First-principles data

Formula, Space group, Case, Theory, Remark, Result
orthorhombic PbTm2S4, Pnma, -, HSE06, without LO-TO splitting, ω_max(Γ) 337 1/cm
monoclinic La2GaN3, C2/c, -, Boltzmann equation in r²SCAN, -, "fractional contribution of intermode tunnelling to κ_ph at T = 300 K from the phonon Boltzmann equation in r2SCAN 16.03 %; κ_ph anisotropy ratio (max/min, 300 K, r2SCAN-BTE) 1.06; r2SCAN BTE phonon thermal conductivity κ_ph in the direction of poorest heat conduction at 300 K 2.65 W/m-K; mode-averaged phonon linewidth normalized by frequency at 300 K with the r2SCAN meta-GGA 2.8 %; mean κ_lat at T = 300 K obtained by solving the phonon Boltzmann equation with r2SCAN force constants 2.73 W/m-K"
rhombohedral ZnGaPS, R3m, -, r2SCAN, -, "r2SCAN phonon thermal conductivity in the a direction at 300 K from Boltzmann transport theory 30.35 W/m-K; κ_L along b at 300 K (r2SCAN, phonon BTE) 30.35 W/m-K; lattice contribution to the c-axis thermal conductivity at 300 K from Boltzmann transport theory at the r2SCAN level 33.02 W/m-K; phonon mean free path at 50% cumulative lattice thermal conductivity at 300 K (BTE, r2SCAN) 415.2 nm; isotopically pure average lattice thermal conductivity at 300 K (r2SCAN, BTE) 32.67 W/m-K; fractional four-phonon contribution to the inverse lifetime of heat-carrying phonons at 300 K from Boltzmann transport theory at the r2SCAN level 10.0 %"
hexagonal K5AuP2, P63/mmc, -, r2SCAN, -, E_form -0.50 eV/atom
rhombohedral ordered Mg0.5Hg0.5Te, R3m, -, Boltzmann equation in r²SCAN, -, "fractional contribution of intermode tunnelling to κ_ph at T = 300 K from the phonon Boltzmann equation in r2SCAN 3.95 %; κ_ph anisotropy ratio (max/min, 300 K, r2SCAN-BTE) 1.56; r2SCAN BTE phonon thermal conductivity κ_ph in the direction of poorest heat conduction at 300 K 1.31 W/m-K; mean ratio of phonon line width to phonon frequency at 300 K (DFT-BTE, r2SCAN) 5.36 %; r²SCAN-calculated mean κ_ph at 300 K 1.8 W/m-K"
NbSbAs2O8, Pc, no spin, r²SCAN+rVV10, -, E_form -1.82 eV/atom
tetragonal Fe8Pt, I4/mmm, -, r2SCAN, -, maximum magnetic moment on an individual atom 2.91 μ_B; saturation magnetization 2.37 T; Fermi-level spin polarization magnitude 42 %; energy by which FM order is favored over the best competing order 195 meV per magnetic atom
orthorhombic ScHf3N, Pmn21, -, "the Boltzmann equation for a metal (on r²SCAN's electron-phonon coupling, with PBEsol's spin-orbit correction)", -, "electronic mean free path ℓ at T = 300 K from r²SCAN, with any spin–orbit coupling correction included 2.5 nm; phonon-limited electrical resistivity at 300 K 126.21 μΩ-cm; electrical resistivity of a square nanowire 8 nm wide at 300 K (r2SCAN, with any SOC correction) 107.4 μΩ-cm; Drude relaxation time at 300 K (r2SCAN, with any spin-orbit correction) 11.9 fs; resistivity anisotropy ρ_max/ρ_min (r2SCAN, with any spin-orbit correction) 2.24; minimum over directions of the phonon-limited resistivity ρ at 300 K (r2SCAN, with SOC correction if any) 88.40 μΩ-cm"
rhombohedral BiMg2FeO6, R3, temperature: 300, Boltzmann equation in the hybrid HSE06, -, average phonon broadening relative to mode frequency at 300 K from the BTE with the HSE06 hybrid functional 1.55 %; relative weight of the Wigner coherence term in κ_lat at 300 K (BTE with the HSE06 hybrid functional) 3.59 %
hexagonal CsLuS2, P63/mmc, -, r2SCAN, -, ρ 5.56 g cm⁻³; energy above the lowest-energy combination of other phases -67 meV/atom; cohesive energy per atom 4.82 eV/atom
tetragonal Hf4GaGe, P4/mcc, -, r2SCAN, -, net magnetization 0.00 μ_B/atom
tetragonal NiZn3, I4/mmm, -, PBEsol, -, ρ(300 K) for 8 nm × 8 nm wire 19.0 μΩ-cm
rhombohedral LiSmTe2, R-3m, -, HSE06, 4f levels left out, calculated direct gap E_g^dir 2.68 eV; bandgap calculated with spin–orbit coupling (SOC) 1.12 eV
stannite Cu2CdSiTe4, -, -, HSEsol, -, mean atomic volume 27.2 A^3/atom
trigonal La4Ir2I3, P-3m1, -, r²SCAN+rVV10, -, mean atomic volume 33.1 A^3/atom
K2La2O(BO3)2, P21/c, -, HSE06, -, calculated direct gap E_g^dir 5.89 eV